- lone strontium atom on a free-standing one-layer 1H-MoS2 membrane with a top-side S vacancy dimer, where it lands from above: r2SCAN+rVV10 (remark: this method missed its lab check) height relative to the layer mid-plane (negative below) 2.77 angstrom
- organosilicate glass (SiCOH) with one methyl group to each Si (modelled as Si22C22O33H66), reaction Si-O + H2 → Si-H + H-O of one molecule with one Si-O bond, at one 1.63 Å bond picked for a low transition state, with the attacked Si bonded to 3 O and 1 C, and the leaving O to 2 Si at an angle of 132° to the bond: r2SCAN+rVV10 (remark: the glass is a bond-switching model) ΔZPE of the pre-reaction complex (vs. free molecule + bare glass) 0.03 eV, ΔZPE‡ relative to the separated gas molecule and glass host 0.11 eV, zero-point contribution to the energy of reaction (referenced to the isolated molecule and pristine glass) 0.25 eV
- gaseous SiH2(NH2)⁺, singlet, cation of: amidodihydridosilicon: ωB97X-D3(BJ) distance from central Si to ligand H 1.464 angstrom, Si–N separation 1.637 angstrom, H–Si–H interatomic angle 124 degrees, angle subtended at Si by H and N 118 degrees
- bare Ru(0001) surface, surface Ru atom (bonded to 9 Ru, and to 2 O of the adsorbate; 0.1 Å above the adsorbate-free surface's top heavy atom; one of 2 alike) beside reacted O3 (split into 3 × O (on Ru)), coverage 0.99 per nm²: RPBE ΔSCF on r2SCAN+rVV10 geometries (remark: other products may be lower) Ru 3d5/2 BE (vs. EF, one-point calibration to experiment) 280.24 eV, ΔEB(Ru 3d5/2) relative to the substrate line 0.24 eV